DFT results

At the HSE06+D3(BJ) level, Si2Sb2Te3S3 (space group P1) shows an E_onset (α = 10 μm⁻¹) of 1.967 eV, a 589 nm reflectivity of 42.00 %, a refractive index n (λ = 589 nm) of 4.529, a refractive index n (λ = 193 nm) of 1.615 and a k at 193 nm of 1.764.

According to BEEF-vdW, tetragonal cesium cadmium titanium oxide Cs2CdTiO4 (space group I-4) has an E_onset (α = 10 μm⁻¹) of 3.980 eV, a 589 nm reflectivity of 10.79 %, a refractive index n (λ = 589 nm) of 1.978, a k at 589 nm of 0.000, a refractive index n (λ = 193 nm) of 1.833 and a k at 193 nm of 0.894.

According to SCAN, tetragonal VGeO4 (space group I41md) has an E_onset (α = 10 μm⁻¹) of 2.306 eV, a 589 nm reflectivity of 25.80 %, a refractive index n (λ = 589 nm) of 3.050, a k at 589 nm of 0.203, a refractive index n (λ = 193 nm) of 2.313 and a k at 193 nm of 1.256.

At the PBEsol level, orthorhombic lutetium scandium indium fluoride Lu3ScIn2F14 (space group Imm2) shows an E_onset (α = 10 μm⁻¹) of 4.521 eV, a 589 nm reflectivity of 7.706 %, a refractive index n (λ = 589 nm) of 1.769, a k at 589 nm of 0.000, a refractive index n (λ = 193 nm) of 1.514 and a k at 193 nm of 0.316.

According to r2SCAN, tetragonal Mg3Zn3B2N6 (space group I4mm) has an E_onset (α = 10 μm⁻¹) of 3.914 eV, a 589 nm reflectivity of 17.28 %, a refractive index n (λ = 589 nm) of 2.421, a k at 589 nm of 0.062, a refractive index n (λ = 193 nm) of 2.087 and a k at 193 nm of 0.980.

At the mBJ level, beta-cristobalite-type germanium dioxide (space group I-42d) shows an E_onset (α = 10 μm⁻¹) of 7.342 eV, a 589 nm reflectivity of 3.465 %, a refractive index n (λ = 589 nm) of 1.457, a k at 589 nm of 0.000, a refractive index n (λ = 193 nm) of 1.623 and a k at 193 nm of 0.000. In experiments on GeO2 (phase not stated), the refractive index is 1.708 (at 589 nm, cation coordination 4, mean if anisotropic).

According to PBEsol, monoclinic lithium zinc nitride Li4ZnN2 (space group C2/m) has an E_onset (α = 10 μm⁻¹) of 2.421 eV, a 589 nm reflectivity of 25.00 %, a refractive index n (λ = 589 nm) of 2.999, a k at 589 nm of 0.030, a refractive index n (λ = 193 nm) of 1.341 and a k at 193 nm of 1.103.

According to HSE06+D3, trigonal AlGaGe2S6 (space group P312) has an E_onset (α = 10 μm⁻¹) of 3.113 eV, a 589 nm reflectivity of 21.30 %, a refractive index n (λ = 589 nm) of 2.714, a k at 589 nm of 0.000, a refractive index n (λ = 193 nm) of 2.811 and a k at 193 nm of 1.573.

At the PBEsol level, tetragonal SnGe2C4Si (space group I-4) shows an E_onset (α = 10 μm⁻¹) of 3.647 eV, a 589 nm reflectivity of 26.57 %, a refractive index n (λ = 589 nm) of 3.128, a k at 589 nm of 0.030, a refractive index n (λ = 193 nm) of 2.656 and a k at 193 nm of 2.920.

According to mTASK, monoclinic AgGaP2Se4S2 (space group C2) has an E_onset (α = 10 μm⁻¹) of 3.262 eV, a 589 nm reflectivity of 22.70 %, a refractive index n (λ = 589 nm) of 2.816, a k at 589 nm of 0.101, a refractive index n (λ = 193 nm) of 2.435 and a k at 193 nm of 1.368.

According to PBEsol, orthorhombic strontium indium gallium sulfide Sr2In3GaS8 (space group P222) has an E_onset (α = 10 μm⁻¹) of 3.007 eV, a 589 nm reflectivity of 22.83 %, a refractive index n (λ = 589 nm) of 2.830, a k at 589 nm of 0.000, a refractive index n (λ = 193 nm) of 2.073 and a k at 193 nm of 2.195.

According to HSE06, monoclinic Li2AgVS3Se (space group Cm) has an E_onset (α = 10 μm⁻¹) of 2.795 eV, a 589 nm reflectivity of 16.22 %, a refractive index n (λ = 589 nm) of 2.349, a k at 589 nm of 0.000, a refractive index n (λ = 193 nm) of 1.466 and a k at 193 nm of 1.148.

According to rev-vdW-DF2, rhombohedral Ge3AsO4F3 (space group R3) has an E_onset (α = 10 μm⁻¹) of 4.102 eV, a 589 nm reflectivity of 11.45 %, a refractive index n (λ = 589 nm) of 2.023, a k at 589 nm of 0.000, a refractive index n (λ = 193 nm) of 1.868 and a k at 193 nm of 1.105.

At the r2SCAN level, tetragonal BaSiN2 (space group I-42d) shows an E_onset (α = 10 μm⁻¹) of 3.190 eV, a 589 nm reflectivity of 18.38 %, a refractive index n (λ = 589 nm) of 2.501, a k at 589 nm of 0.000, a refractive index n (λ = 193 nm) of 2.594 and a k at 193 nm of 1.306.

According to PBEsol, monoclinic BaSiS3 (space group C2/m) has an E_onset (α = 10 μm⁻¹) of 3.417 eV, a 589 nm reflectivity of 20.15 %, a refractive index n (λ = 589 nm) of 2.629, a k at 589 nm of 0.000, a refractive index n (λ = 193 nm) of 2.508 and a k at 193 nm of 1.793.

According to mBEEF, a neutral H interstitial in tetragonal Al3PAs2 (space group I-4m2) (30 atoms per supercell) has an E_onset (α = 10 μm⁻¹) of 3.483 eV, a 589 nm reflectivity of 23.78 %, a refractive index n (λ = 589 nm) of 2.888, a k at 589 nm of 0.201, a refractive index n (λ = 193 nm) of 1.636 and a k at 193 nm of 2.874.

According to HSEsol, monoclinic zirconium molybdate (space group C2/m) has an E_onset (α = 10 μm⁻¹) of 4.513 eV, a 589 nm reflectivity of 13.14 %, a refractive index n (λ = 589 nm) of 2.137, a k at 589 nm of 0.000, a refractive index n (λ = 193 nm) of 1.931 and a k at 193 nm of 1.065.

According to r2SCAN, Y3BiMo4N12 (space group C2) has an E_onset (α = 10 μm⁻¹) of 2.083 eV, a 589 nm reflectivity of 34.71 %, a refractive index n (λ = 589 nm) of 3.792, a k at 589 nm of 0.520, a refractive index n (λ = 193 nm) of 2.174 and a k at 193 nm of 1.808.

At the HSE06 level, triclinic potassium silver titanium sulfide K2Ag2TiS4 (space group P1) shows an E_onset (α = 10 μm⁻¹) of 2.847 eV, a 589 nm reflectivity of 17.69 %, a refractive index n (λ = 589 nm) of 2.447, a k at 589 nm of 0.098, a refractive index n (λ = 193 nm) of 1.987 and a k at 193 nm of 1.184.

At the OFR2 level, orthorhombic lanthanum lutetium oxide (space group Pnma) shows an E_onset (α = 10 μm⁻¹) of 4.574 eV, a 589 nm reflectivity of 14.91 %, a refractive index n (λ = 589 nm) of 2.258, a k at 589 nm of 0.000, a refractive index n (λ = 193 nm) of 2.825 and a k at 193 nm of 0.996.

According to HSE06, ullmannite-type IrBiSe has an E_onset (α = 10 μm⁻¹) of 1.881 eV, a 589 nm reflectivity of 47.53 %, a refractive index n (λ = 589 nm) of 5.279, a k at 589 nm of 0.906, a refractive index n (λ = 193 nm) of 1.936 and a k at 193 nm of 2.445.

According to r2SCAN, cubic Zr-Au-In compound ZrAuIn (space group F-43m) has an E_onset (α = 10 μm⁻¹) of 1.220 eV, a 589 nm reflectivity of 53.84 %, a refractive index n (λ = 589 nm) of 4.995, a k at 589 nm of 2.709 and a k at 193 nm of 2.365.

At the HLE17 level, tetragonal BeAg2SiSe4 (space group I-4) shows an E_onset (α = 10 μm⁻¹) of 3.013 eV, a 589 nm reflectivity of 20.58 %, a refractive index n (λ = 589 nm) of 2.661, a k at 589 nm of 0.001, a refractive index n (λ = 193 nm) of 2.193 and a k at 193 nm of 1.657.

According to r2SCAN, monoclinic K3Na3Cd3Sn2PbS12 (space group C2) has an E_onset (α = 10 μm⁻¹) of 2.455 eV, a 589 nm reflectivity of 19.72 %, a refractive index n (λ = 589 nm) of 2.594, a k at 589 nm of 0.088, a refractive index n (λ = 193 nm) of 2.021 and a k at 193 nm of 1.484.

According to HSE06, triclinic K2Al2SeS3 (space group P1) has an E_onset (α = 10 μm⁻¹) of 5.345 eV, a 589 nm reflectivity of 10.08 %, a refractive index n (λ = 589 nm) of 1.930, a k at 589 nm of 0.000, a refractive index n (λ = 193 nm) of 2.733 and a k at 193 nm of 0.849.

According to r2SCAN, monoclinic Ga2B3P5 (space group Cm) has an E_onset (α = 10 μm⁻¹) of 3.256 eV, a 589 nm reflectivity of 30.03 %, a refractive index n (λ = 589 nm) of 3.425, a k at 589 nm of 0.029, a refractive index n (λ = 193 nm) of 2.326 and a k at 193 nm of 3.444.

According to HSE06, RbCsAu4AsP (space group F222) has an E_onset (α = 10 μm⁻¹) of 1.925 eV, a 589 nm reflectivity of 42.08 %, a refractive index n (λ = 589 nm) of 4.274, a refractive index n (λ = 193 nm) of 1.425 and a k at 193 nm of 1.034.

At the PBEsol level, monoclinic Au2GeO3 (space group Cc) shows an E_onset (α = 10 μm⁻¹) of 2.461 eV, a 589 nm reflectivity of 23.88 %, a refractive index n (λ = 589 nm) of 2.884, a k at 589 nm of 0.263, a refractive index n (λ = 193 nm) of 1.756 and a k at 193 nm of 1.215.

According to LC-ωPBE, cubic Mg2NF (space group Fd-3m) has an E_onset (α = 10 μm⁻¹) of 7.612 eV, a 589 nm reflectivity of 4.930 %, a refractive index n (λ = 589 nm) of 1.571, a k at 589 nm of 0.000, a refractive index n (λ = 193 nm) of 1.685 and a k at 193 nm of 0.000.

According to PBEsol, triclinic SnGeSe2Te2 (space group P1) has an E_onset (α = 10 μm⁻¹) of 1.268 eV, a 589 nm reflectivity of 34.86 %, a refractive index n (λ = 589 nm) of 3.106, a k at 589 nm of 1.488, a refractive index n (λ = 193 nm) of 1.397 and a k at 193 nm of 1.868.

At the B1WC level, orthorhombic zinc diarsenide (space group Pna21) shows an E_onset (α = 10 μm⁻¹) of 2.335 eV, a 589 nm reflectivity of 34.56 %, a refractive index n (λ = 589 nm) of 3.853, a k at 589 nm of 0.033, a refractive index n (λ = 193 nm) of 1.850 and a k at 193 nm of 2.710.

At the PBEsol level, rhombohedral HgSiO3 (space group R-3c) shows an E_onset (α = 10 μm⁻¹) of 3.225 eV, a 589 nm reflectivity of 17.86 %, a refractive index n (λ = 589 nm) of 2.464, a k at 589 nm of 0.011, a refractive index n (λ = 193 nm) of 2.451 and a k at 193 nm of 0.889.